Computed values

formula  system  method  remark  quadrupole coupling C_Q of ²H [MHz]  field-gradient asymmetry η
In-Ga-Zn oxide (amorphous, 3:1:1 metal atomic ratio)  H atom (neighbours Zn at 1.63 Å (which has 3 O), Zn at 1.75 Å (3 O); nearest O at 2.43 and 2.50 Å) at interstitial H (charge -1; as H on metal; nearest metals Zn at 1.6 Å, Zn at 1.7 Å, In at 2.6 Å, In at 2.7 Å and In at 3.5 Å)  LAK on r2SCAN geometries  such values missed their lab check, which had only other elements; a learned potential made the glass; usually not the lowest form at this charge; includes a lasting rearrangement of the glass  0.049  0.83
In<sub>2</sub>O<sub>3</sub> with an amorphous structure  H atom (of a hydroxyl; nearest O at 0.973 and 2.15 Å; its O has In at 2.23 Å (which has 6 O), In at 2.26 Å (6 O), In at 2.29 Å (6 O)) at interstitial H (charge -1; as a hydroxyl; nearest metals In at 2.7 Å, In at 2.9 Å, In at 2.9 Å, In at 3.0 Å and In at 3.2 Å)  r²SCAN  such values missed their lab check, which had only other elements; a learned potential made the glass; the structure isn't a minimum in HSE06; it may ionize in a larger cell; metals trap two of the electrons, and in HSE06 such forms are almost never as stable as charge +1; includes a lasting rearrangement of the glass  0.277  0.03
In-Ga-Zn oxide (amorphous, 1:3:6 metal atomic ratio)  H atom (neighbours Ga at 1.60 Å (which has 3 O), Zn at 1.78 Å (3 O); nearest O at 2.52 and 2.63 Å) at an O vacancy holding two H (charge +2; as one H on metal and a hydroxyl; the missing O was bonded to 1 Ga and 3 Zn; nearest metals Ga at 1.7 Å, Zn at 2.0 Å, Zn at 2.1 Å, Zn at 2.4 Å and Ga at 3.3 Å)  LAK on r2SCAN geometries  such values missed their lab check, which had only other elements; a learned potential made the glass; includes a lasting rearrangement of the glass  0.082  0.26
amorphous In-Ga-Zn oxide (In:Ga:Zn = 2:1:1)  H atom (of a hydroxyl; nearest O at 0.979 and 1.97 Å; its O has Ga at 1.93 Å (which has 5 O), In at 2.08 Å (6 O)) at interstitial H (charge -1; as a hydroxyl; nearest metals Ga at 2.4 Å, In at 2.7 Å, In at 2.9 Å, Zn at 2.9 Å and In at 3.1 Å)  r²SCAN  such values missed their lab check, which had only other elements; a learned potential made the glass; the structure isn't a minimum in HSE06; it may ionize in a larger cell; metals trap two of the electrons, and in HSE06 such forms are almost never as stable as charge +1; includes a lasting rearrangement of the glass  0.250  0.10
amorphous InGaZnO<sub>4</sub> cooled from the melt at 270 K/ps  H atom (neighbours In at 1.90 Å (which has 5 O), In at 1.93 Å (4 O); nearest O at 2.42 and 2.45 Å) at interstitial H (charge -1; as H on metal; nearest metals In at 1.9 Å, In at 1.9 Å, Zn at 2.9 Å, Ga at 3.1 Å and Zn at 3.7 Å)  HSE06 on r2SCAN geometries  such values missed their lab check, which had only other elements; a learned potential made the glass; usually not the lowest form at this charge  0.050  0.35
amorphous gallium-zinc oxide (1:5 Ga:Zn)  H atom (neighbours Zn at 1.78 Å (which has 3 O), Zn at 1.83 Å (3 O), Zn at 1.93 Å (3 O); nearest O at 2.91 and 2.98 Å) at an O vacancy holding one H (charge +1; as H on metal; the missing O was bonded to 4 Zn; nearest metals Zn at 1.8 Å, Zn at 1.9 Å, Zn at 1.9 Å, Zn at 2.7 Å and Ga at 3.8 Å)  HSE06 on r2SCAN geometries  such values missed their lab check, which had only other elements; a learned potential made the glass  -0.039  0.25
In-Ga-Zn oxide (amorphous, 4:2:3 metal atomic ratio)  H atom (neighbours In at 1.89 Å (which has 4 O), In at 2.00 Å (5 O); nearest O at 2.77 and 2.77 Å) at an O vacancy holding one H (charge +1; as H on metal; the missing O was bonded to 2 In and 2 Zn; nearest metals In at 2.0 Å, Zn at 2.2 Å, In at 2.3 Å, Zn at 2.6 Å and In at 3.4 Å)  r²SCAN  such values missed their lab check, which had only other elements; a learned potential made the glass  0.035  0.84
amorphous indium-gallium oxide (1:5 In:Ga)  H atom (neighbours Ga at 1.68 Å (which has 4 O), Ga at 1.71 Å (3 O); nearest O at 2.50 and 2.69 Å) at an O vacancy holding one H (charge -1; as H on metal; the missing O was bonded to 3 Ga; nearest metals Ga at 1.8 Å, Ga at 1.9 Å, Ga at 2.2 Å, Ga at 3.3 Å and Ga at 3.9 Å)  r²SCAN  such values missed their lab check, which had only other elements; a learned potential made the glass; metals trap two of the electrons, and in HSE06 such forms are almost never as stable as charge +1  0.075  0.36